DFT results

A Ga atom (bonded to 4 O; 3.75 Å from the defect) at an O vacancy holding one H (charge -1; as H on metal; the missing O was bonded to 3 In and 1 Ga; nearest metals Ga at 2.0 Å, Ga at 2.2 Å, In at 2.3 Å, In at 2.3 Å and In at 2.9 Å) in InGaZnO₄ (amorphous) was studied in LAK on r2SCAN geometries (remark: such values missed their lab check; a learned potential made the glass; metals trap two of the electrons, and in HSE06 such forms are almost never as stable as charge +1; includes a lasting rearrangement of the glass), where its NQCC C_Q for Ga-71 equals 15.2 MHz.
The C-C pair (C_Si–C_Si) in low quartz (O₂Si) (charge +1, spin 1/2, about C1 symmetry, nucleus: C with 3 O at 1.20 to 1.34 Å, part of the defect, 2.62 Å from the atom with the most spin) was studied in DFT-HSE06, where its ¹³C Fermi contact term a equals -0.13 MHz, its dipolar part of the ¹³C hyperfine interaction, (A∥ − A_iso)/2 equals 0.92 MHz and its atomic spin population (Voronoi partitioning) equals -0.001 electrons.